Calculated properties

Task: estimate the r2SCAN with half a core hole result for an O atom (neighbours Ga at 1.83 Å (which has 4 O), Ga at 1.86 Å (5 O), Zn at 2.24 Å (4 O)) in a-In–Ga–Zn–O with cation ratio In:Ga:Zn = 2:3:1 (defect-free, quenched sample 2, 1 eV broadening, energy scale calibrated to ZnO's measured peak) (remark: not checked against measurements; a learned potential made the glass).
Answer: O K-edge absorption cross section at the 1st of 2 peaks 1.05 Mb and oxygen K-edge photoabsorption cross section at peak 2 of 2 1.24 Mb

Task: estimate the PBEsol ΔSCF on r2SCAN+rVV10 geometries result for a surface F atom (bonded to Zr of the adsorbate; 0.1 Å above the adsorbate-free surface's top heavy atom) beside reacted ZrCl4 (split into Cl3FZr (with F from the slab, on F) and Cl (on Si)) on Si(111) surface with each outermost Si atom capped by one F atom (coverage 0.87 per nm²) (remark: its lab check passed, but had no case like this; an idealized termination; other products may be lower).
Answer: F 1s BE (vs. E_vac of the adsorbate-free surface, one-point calibration to experiment) 691.01 eV

Q: What does HSE06-D3(BJ)//r2SCAN+rVV10 give for the reaction Ge2H6(g) + Cl* → GeH3* + GeH3Cl(g) (exchange with a surface group; the two bonds swap partners) at a surface Sn atom next to Ge on chlorine-covered germanium (001) 2×1 surface (2.56 nm² cell) (remark: not checked against measurements)?
A: The binding energy before reaction (negative if bound) is -0.43 eV.

Q: What does optB88-vdW//rev-vdW-DF2 give for Ir(hfac)(CO)2 adsorbed on Ir(211) precovered with 2.2 B per nm² (1.82 nm² cell, hfac: hexafluoroacetylacetonate) (remark: the same calculation in rev-vdW-DF2 missed its lab check on clean surfaces; an adsorbed state may be short-lived; it binds differently on the clean surface)?
A: The ΔΔE_ads vs. clean surface (positive = weaker binding) is 0.71 eV.

Q: What does ωB97M-V//ωB97X-D3(BJ) give for the gas-phase oxidative addition PtCl2(CO) + HF → PtHCl2F(CO)?
A: The Eckart κ(T) for the highest transition state at T = 100 °C is 2.3, the Eckart κ(T) for the highest transition state at T = 200 °C is 1.6, the Eckart κ(T) for the highest transition state at T = 300 °C is 1.4 and the Eckart κ(T) for the highest transition state at T = 400 °C is 1.3.

Task: estimate the HSE06 on r2SCAN geometries result for an O atom (bonded to 1 In and 2 Ga; to 2 In and 2 Ga without the defect; 3.69 Å from the defect) at interstitial H (charge -1; as H on metal; nearest metals In at 1.8 Å, In at 2.2 Å, Ga at 2.7 Å, Zn at 2.8 Å and Ga at 2.9 Å) in a-In–Ga–Zn–O with cation ratio In:Ga:Zn = 2:1:2 (remark: such values missed their lab check; a learned potential made the glass; usually not the lowest form at this charge).
Answer: ¹⁷O quadrupole coupling C_Q (eQV_zz/h) 5.52 MHz

Q: What does r2SCAN molecular dynamics give for one impact of a neutral 50 eV Ar atom on α-SiO2(0001) (quartz) with 9.7 geminal Si–OH per nm² (incident along the normal, aimed at a point 0.1 Å from the highest Si atom, on a line that passes 1.36 Å from O at the top and 1.42 Å from O 0.2 Å below the top, slab at 0 K, depths below the host's highest atom, negative above it) (remark: the total energy wasn't well conserved; one trajectory, not a mean)?
A: The ΔE_pot(t = 0.8 fs) is -0.01 eV, the ΔE_pot(t = 5 fs) is 0.20 eV, the ΔE_pot(t = 9.2 fs) is 1.86 eV, the ΔE_pot(t = 13.5 fs) is 8.40 eV, the ΔE_pot(t = 19 fs) is 20.58 eV and the ΔE_pot(t = 21.1 fs) is 22.91 eV.

Q: What does LAK on r2SCAN geometries give for an In atom (with a share of the trapped electrons; neighbours O at 2.14, 2.20, 2.31 and 2.34 Å; nearest metal Zn at 2.75 Å; 1.69 Å from the defect) at an O vacancy with one H 4.3 Å away (charge -1; as H on metal; the missing O was bonded to 2 In and 2 Zn; the metals nearest to the vacant site are In at 1.7 Å, Zn at 1.9 Å, Zn at 2.0 Å, Zn at 2.6 Å and Zn at 3.3 Å) in amorphous In-Ga-Zn oxide (In:Ga:Zn = 1:1:2) (remark: such values missed their lab check, which had only other elements; a learned potential made the glass; it may ionize in a larger cell; metals trap two of the electrons, and in HSE06 such forms are almost never as stable as charge +1; includes a lasting rearrangement of the glass; the sign means little, as η is near 1)?
A: The quadrupole coupling constant C_Q of ¹¹⁵In is -162 MHz and the EFG tensor asymmetry is 0.90.

Q: What does r2SCAN with HSE06 band edges give for the Ti(Zn) defect in ordered Mg0.25Zn0.75Se (P-43m) (an ordered alloy) (remark: less sure for a partly filled d or f shell; the host's gap may be too narrow; this method missed its lab check)?
A: The (+1/+2) CTL above the VBM is 0.75 eV, the (+1/+2) CTL below the CBM is 1.89 eV, the (0/+1) CTL above the VBM is 1.71 eV and the (0/+1) CTL below the CBM is 0.93 eV.

Task: estimate the harmonic transition-state theory on r2SCAN+rVV10//rev-vdW-DF2 result for the reaction Ru(dmpd)2* → Ru(CH3C(CH2)CHC(CH2)CH2)(dmpd)* + H* on Ru(10-15) precovered with 11.8 H per nm² (1.69 nm² cell, dmpd: 2,4-dimethylpentadienyl) (remark: the same calculation in rev-vdW-DF2 missed its lab check on clean surfaces' barriers; may be too fast, as any rise to the separated fragments isn't counted).
Answer: log10 of the reactive uptake coefficient at 300 °C, excluding site blocking by the layer 0.0

Q: What does binary-encounter-Bethe (BEB) theory on G0W0 levels//ωB97X-D3(BJ) give for gaseous Ru(EtCp)Me(CO)2 (name: dicarbonyl(ethylcyclopentadienyl)(methyl)ruthenium) (remark: not checked against measurements)?
A: The electron-impact total ionization cross section (TICS) at 10 eV is 0.782 Å², the electron-impact total ionization cross section (TICS) at 12 eV is 2.27 Å², the electron-impact total ionization cross section (TICS) at 15 eV is 5.35 Å², the electron-impact total ionization cross section (TICS) at 20 eV is 12.3 Å², the electron-impact total ionization cross section (TICS) at 30 eV is 22.7 Å² and the electron-impact total ionization cross section (TICS) at 50 eV is 31.2 Å².

Q: What does optB86b-vdW on r2SCAN geometries give for Ir migration by the vacancy mechanism in Mo2C (Pbcn) (on Mo's site, paired with a vacancy of Mo, axes a < c < b) (remark: not checked against measurements; activation energies built on it missed their lab check)?
A: The migration barrier Em (∥ [001]) is 2.70 eV, the upper limit of the migration energy within the (010) plane is 2.78 eV, the upper bound on the barrier to 3D long-range migration, Em is 2.78 eV and the peak energy of the highest impurity–vacancy exchange step, measured from the most strongly bound impurity–vacancy pair is 2.34 eV.

Q: What does r2SCAN+rVV10 give for a gain peak (mostly the antisymmetric deformation of CH3 bonded to Si; the 2nd highest in wavenumber of 3 such) in the infrared difference spectrum (after less before, reacting groups only, field normal to the surface, 20 cm-1 line width) of the step SiMe3Cl → SiMe3* + Cl* on bare α-Al2O3(0001) slab (1.4 nm² cell) (remark: such values missed their lab check in r2SCAN+rVV10; other bonds also changed, which the equation doesn't show; the product may have lower forms)?
A: The harmonic normal-mode frequency is 1452 cm-1.

Q: What does r2SCAN give for Mo diffusion along the Σ5 (210)[001] symmetric tilt grain boundary in fcc Rh (remark: this method missed its lab check)?
A: The E_seg relative to the most stable bulk Rh site (negative = bound) is -0.06 eV.

Task: estimate the PBEsol on rescaled r2SCAN geometries result for O(i) migration in NiSi (Pnma) (remark: not checked against measurements).
Answer: activation energy for migration along [010] neglecting zero-point energy 0.44 eV and migration energy Em along [010] including r2SCAN ZPE 0.41 eV

Task: estimate the ωB97M-V/C-PCM//B3LYP-D4 result for the aqueous oxidation of the Ge-Si bond of Ge(SiH3)3-SiH3 (a cluster model of SiGe) by ClO⁻ (3 further explicit waters, etchant at 1 mol/L, multistep oxidation) (remark: this method missed its lab check; only the oxidant's O transfer was searched, and its Cl transfer may be much faster; ωB97M-V's barriers for Ge and SiGe are far above those from measured etch rates).
Answer: maximum Gibbs energy rise from the reactants or any minimum to a later transition state at 25 °C 50.1 kJ/mol and log10 of the Eyring rate constant per bond (s⁻¹) at 25 °C and 1 M etchant 4.0

Task: estimate the r2SCAN+rVV10 result for the etch step (*As)(*AsCl)(*Cl)2InCl → the surface without it + InCl3(g) (InCl3 leaving; once the site has reacted with 3 Cl2) on pristine InAs(110) surface (1.57 nm² cell) (remark: not checked against measurements).
Answer: ΔE_rxn including desorption of the products 1.32 eV

Q: What does DD-r2SCAN + one-dimensional multiphonon theory with HSE06 coupling give for the Sc(Ga)-P(N) associate in wurtzite GaN (net spin 1 μB at charge +1 and 0 μB at charge 0) (remark: the pair isn't bound at some charges; from an extrapolated curve; such values missed their lab check badly, and real capture can be far faster)?
A: The hole trapping cross-section at 300 K, direct multiphonon mechanism, trap charge 0 before capture is 2.9e-16 cm².

Q: What does RPBE ΔSCF on r2SCAN+rVV10 geometries give for an F atom (in F5Mo; bonded to Mo) of the adsorbed product of the step MoF6 → MoF5* + F* on pristine Cu(111) (coverage 1.14 per nm²) (remark: its lab check passed, but had no case like this; may be in another magnetic state; the product may have lower forms)?
A: The F 1s core-level binding energy (CLBE, Fermi-level reference, aligned to one measured peak) is 683.29 eV.

Task: estimate the dielectric-dependent range-separated hybrid r2SCAN result for O on Te's site beside O on Te's site in the same plane in free-standing monolayer 2H-MoTe2 (remark: a charge is only barely stable; such values missed their lab check).
Answer: (0/+1) CTL above the VBM 0.05 eV, (0/+1) CTL below the CBM 1.85 eV and CTL (+1/0) w.r.t. vacuum -5.35 eV

Q: What does r2SCAN+rVV10 give for one Zr atom on a free-standing h-BN sheet, one layer thick, with a 21.8° grain boundary built from 5-7 dislocation cores with N-N bonds (remark: this method missed its lab check)?
A: The depth of the deepest binding site below the free-atom energy (positive if bound) is 4.10 eV, the energy relative to bulk Zr at its deepest site is 1.85 eV and the energy at the most stable site relative to an adatom on the pristine sheet is -3.09 eV.

Q: What does transition-state theory with Eckart tunneling on r2SCAN-D4//ωB97X-D3(BJ) give for the reaction of Al(CH3)2(OH) with H2O to form Al(CH3)(OH)2 and CH4 in the gas phase (remark: the same calculation in ωB97M-V missed its lab check on rates; overstated, as the saddle lies below the reactants)?
A: The log₁₀ of the rate coefficient in cm³ molecule⁻¹ s⁻¹ at 100 °C in the high-pressure limit is -10.5, the log₁₀ of the rate coefficient in cm³ molecule⁻¹ s⁻¹ at 200 °C in the high-pressure limit is -11.1, the log₁₀ of the rate coefficient in cm³ molecule⁻¹ s⁻¹ at 300 °C in the high-pressure limit is -11.5 and the log₁₀ of the rate coefficient in cm³ molecule⁻¹ s⁻¹ at 400 °C in the high-pressure limit is -11.7.

Q: What does r2SCAN-D4//ωB97X-D3(BJ) give for the homogeneous gas reaction in which Si(CH3)4 and GeH4 swap ligands to yield SiH(CH3)3 and GeH3CH3 (remark: not checked against measurements)?
A: The enthalpy of activation at 298 K (singlet pathway, from separated reactants) is 328.5 kJ/mol.

Q: What does r2SCAN give for the Zn(Ga)-Sn(Ga) associate in beta-Ga2O3 (charge 0, on the Ga site with 6 O at 1.94 to 2.07 Å) (remark: such values missed their lab check)?
A: The initial-state chemical shift of the oxygen 1s binding energy, referenced to the perfect host, for the atom with the 3rd highest value among 3 distinct kinds located 3.4 Å from the centre of the defect is -0.50 eV, the initial-state O 1s core-level binding energy shift relative to the pristine crystal for an atom 3.4 Å from the defect center (2nd highest value among 3 inequivalent site types at that distance) is -0.39 eV and the initial-state O 1s core-level binding energy shift relative to pristine bulk, averaged over 2 atoms at 3.4 Å from the defect center (highest value among 3 inequivalent site types at that distance) is 0.42 eV.

Q: What does LC-ωPBE-D3(BJ)/SMD//B3LYP-D4 give for aqueous HF-assisted H2O2 oxidation of the Si-H bond of SiH2(GeH3)-H, a cluster model for SiGe (3 further explicit waters, etchant at 1 mol/L, its parts already together, an alternative to the lowest path found, one-step oxidation) (remark: this method missed its lab check)?
A: The maximum Gibbs energy rise from the reactants or any minimum to a later transition state at 25 °C is 183.3 kJ/mol.

Task: estimate the DD-PBE0 on HSE06 geometries result for the V(Mg)-Na(Mg) associate in periclase (MgO) (charge 0, spin 3/2, about Cs symmetry, nucleus: Na with 6 O at 2.21 to 2.25 Å, part of the defect, 2.25 Å from the atom with the most spin).
Answer: e²qQ/h for ²³Na -2.45 MHz and site spin magnetisation (Voronoi-cell integration) 0.000 electrons

Q: What does BEEF-vdW on rev-vdW-DF2 geometries give for an ordered monolayer of the carboxylic acid C8H8O2 (R-COOH → RCOO* + ½ H2, R = benzyl) on clean RuAl(110) (3.19 molecules per nm², 2 per cell) (remark: not checked against measurements; r2SCAN+rVV10's magnetism here may be an artefact; a ring has leant over, and binds through its carbons)?
A: The energy of reaction per attached molecule starting from the unfunctionalised substrate and the gas (negative if downhill) is -1.12 eV.

Q: What does r2SCAN on HSE06 geometries give for the Hg(Si) defect in beta-Si3N4 (charge -1, spin 1/2, about Cs symmetry, nucleus: Hg with 4 N at 2.07 to 2.16 Å, part of the defect, 2.16 Å from the atom with the most spin) (remark: the isotropic part lacks core polarization)?
A: The Fermi contact hyperfine coupling of ¹⁹⁹Hg is -759 MHz and the anisotropic ¹⁹⁹Hg hyperfine constant b (A∥ = a + 2b) is 139 MHz.

Q: What does BEEF-vdW on rescaled rev-vdW-DF2 geometries give for inward diffusion of B at the Si/Ti-terminated C54-TiSi2(131) surface (axes a < b < c, 1.4 B atoms/nm², from its most stable site up to 2.15 Å deep to that 2.15 to 4.3 Å deep) (remark: not checked against measurements; the saddle leads to a state with a displaced host atom)?
A: The ZPE-uncorrected overall barrier is 1.23 eV.

Task: estimate the TASK result for Ga on Si's site near the interface of amorphous SiO2 on amorphous InGaZnO4 (0.3 Å into the amorphous SiO2 from interface 2, at a site bonded to 4 O) (remark: one site in one model; one charge is only metastable; involves a charge at which the stack's own anions bond to each other; the same calculation in HSE06 missed its lab check).
Answer: thermodynamic charge-state transition energy (+1/0) measured from the valence band top of amorphous InGaZnO4 -0.90 eV

Q: What does PBEsol on r2SCAN geometries give for the Fe(Si) defect in RhSi (Pnma) (rich limits set by the pure elements or spontaneous vacancies, ignoring other compounds) (remark: not checked against measurements)?
A: The defect formation energy of dissolved Fe, Rh-rich chemical potentials, bulk Fe reference is 1.28 eV and the defect formation energy of dissolved Fe, Si-rich chemical potentials, bulk Fe reference is 3.05 eV.

Task: estimate the r2SCAN+rVV10 result for one N2 molecule in amorphous SnO2 (at one cell's bottleneck, in a ring of 5 Sn and 5 O atoms, centred 1.64 Å from the nearest atom of the undisturbed glass, closest contact N to O 2.26 Å) (remark: a learned potential made the glass; bonds of the glass change; for the intact gas, which may also react with the glass).
Answer: hop length d over the migration barrier 5.4 Å, maximum displacement of any glass atom between the initial and final states of the hop 1.4 Å, single-jump Ea from the less stable side (coarser settings) 0.63 eV and energy barrier for that single jump from its lower-energy side at coarser settings 3.04 eV